We ran r2SCAN+rVV10 on Mn3Si2Te6 in P-31c and found that its computed E_g (direct) is 0.99 eV and its computed E_gap with SO coupling is 0.43 eV. We ran r2SCAN on takedaite (Ca3(BO3)2) and found that its pressure coefficient of the highest-frequency mode is 3.6 cm-1/GPa, its Grüneisen parameter of the highest-frequency mode is 0.25, its smallest Gruneisen parameter of phonon modes at 50 cm-1 and above is -0.26 and its K is 86 GPa. We ran r2SCAN with spin–orbit coupling on p-type conduction in AgCuAl2S4 in I-42m and found that its Seebeck coefficient S at T = 900 K and doping concentration 1e+18 cm⁻³ is 791 μV K⁻¹, its Seebeck coefficient S at T = 900 K and doping concentration 1e+19 cm⁻³ is 593 μV K⁻¹, its Seebeck coefficient S at T = 900 K and doping concentration 1e+20 cm⁻³ is 396 μV K⁻¹ and its Seebeck coefficient S at T = 900 K and doping concentration 1e+21 cm⁻³ is 208 μV K⁻¹. We ran r2SCAN on CeSiO4 in I41/amd (at 600 K) and found that its percentage ratio of third-order to harmonic forces under classical thermal sampling is 20, its percent of heat-carrying phonon scattering due to four-phonon processes is 10 and its 100 × κ_C/(κ_P + κ_C) is 9.